First-principles data

At the r²SCAN level, Sr2RhPuO6 (space group P21/c) shows a heat of formation of -2.65 eV per atom.